First-principles data

ferroelectric orthorhombic HfO₂, Ta-for-Hf substitution adjacent to a Zr-for-Hf substitution, charge 0, spin 1/2, about C1 symmetry, nucleus: O with 3 Hf at 2.03 to 2.14 Å, 3.47 Å from the atom with the most spin by DD-PBE0 on HSE06 geometries (remark: the electron may be partly the host's own) → isotropic hyperfine parameter a for ¹⁷O -6.20 MHz, anisotropic part b of the ¹⁷O hyperfine interaction (A∥ = a_iso + 2b) -0.94 MHz, nuclear quadrupole coupling constant of ¹⁷O 1.80 MHz, Voronoi spin population of the atom 0.010 electrons
corundum (Al₂O₃), Y-for-Al substitution adjacent to a Zr-for-Al substitution, charge 0, spin 1/2, about C3 symmetry, nucleus: O with 3 Al at 1.81 to 1.96 Å and 1 Y at 2.08 Å, 4.07 Å from the atom with the most spin, mean of 3 alike by PBEsol on HSE06 geometries → isotropic hyperfine parameter a for ¹⁷O -1.43 MHz, anisotropic part b of the ¹⁷O hyperfine interaction (A∥ = a_iso + 2b) -0.84 MHz, nuclear quadrupole coupling constant of ¹⁷O 3.22 MHz, Voronoi spin population of the atom 0.007 electrons
monoclinic ZrO2 (P21/c), F on O's site next to Ti on Zr's site, charge -1, spin 1, on the O site with 3 Zr at a mean 2.09 Å, about C1 symmetry, nucleus: O with 3 Zr at 2.12 to 2.18 Å and 1 Ti at 2.27 Å, 2.27 Å from the atom with the most spin by r2SCAN on HSE06 geometries (remark: in a test radical the isotropic part was over 25% off the all-electron value) → isotropic hyperfine parameter a for ¹⁷O -0.70 MHz, anisotropic part b of the ¹⁷O hyperfine interaction (A∥ = a_iso + 2b) 1.06 MHz